Computed values

r2SCAN+rVV10 run on K3PbMg2Cl9 [P-3m1] finished: nearest neighbours (Mg–Cl) = 2.44 Å, nearest neighbours (Pb–Cl) = 2.81 Å, nearest neighbours (K–Cl) = 3.32 Å
DFT-r2SCAN run on Cs3GdF6 [I4/m] finished: electron mass (in the ab plane) = 0.50 m_e, electron mass (along c) = 0.60 m_e